DFT results

We ran LAK on Sr3Ta2TiO9 (P-3m1) and found that its density of states within about 0.4 eV of the Fermi level is 0.237 states/eV per atom.
We ran GGA-PBEsol on Cl substituting for N (next to 3 Nb and 3 Ta) in TaNb2CN2 (P-6m2) (1 in 16) (remark: doubtful: two programs disagree under PBEsol) and found that its substitution energy is 5.4 eV.
We ran r²SCAN+D3(BJ) on a sheet of Ga2SeS (R3m) (4 layers) (remark: doubtful) and found that its ionization potential is 5.2 eV.
We ran GGA-PBEsol on a neutral O vacancy in La2ZnPtO6 (R-3) (30-atom cell, from the pure elements) and found that its defect formation energy is 2.8 eV.
When ordered Sb2Se1.5Te1.5 (Immm, No. 71) is calculated with GGA-PBEsol, the lattice constant a is 4.261 Å, the lattice constant b is 6.050 Å, the lattice constant c is 21.62 Å, the density is 6.595 g/cm³, the mean distance to the nearest neighbour is 2.950 Å and the shortest distance between two atoms is 2.888 Å.
We ran DSH on Cd incorporated on the Ni sublattice (Cd_{Ni}) in barium nickelate (P6_3mc, No. 186) (1/6 substitution) (remark: doubtful: the cells may be in different spin or electronic states, so their differences needn't come from the stated change) and found that its calculated widest gap near the Fermi level is 0.942 eV and its calculated gap between filled and empty levels is 0.761 eV.
When MgSnPAs(010) (Cc, No. 9) (4.2 Å thick layer) is calculated with optPBE-vdW (remark: doubtful: it includes the strain energy of another functional's geometry), the surface energy is 0.6 J/m².
When ordered AgTe0.5S1.5 (Cc, No. 9) is calculated with HSE, the shortest distance between two atoms is 2.343 Å.
We ran HSE on In incorporated on the Sn sublattice (In_{Sn}) in Ba3Sn2O7 (I4/mmm, No. 139) (1/4 substitution) (remark: doubtful: the cell isn't fully relaxed) and found that its calculated widest gap near the Fermi level is 2.825 eV, its calculated gap between filled and empty levels is 0.302 eV, its net spin moment of the cell is 1 μB and its largest spin moment on one atom is 0.761 μB.
When Ti3FeCoZn (I4/mmm, No. 139) is calculated with PET-OMat-S (machine-learned potential), the volume is 14 Å³ per atom.
We ran GGA-PBEsol on ZrTaN3(100) (Pnma, No. 62) (11.4 Å thick layer) and found that its ionization potential is 5.6 eV.
We ran r²SCAN+rVV10 on rhombohedral BiAlO3 (R3c, No. 161) and found that its calculated widest gap near the Fermi level is 3.525 eV and its calculated gap between filled and empty levels is 3.525 eV.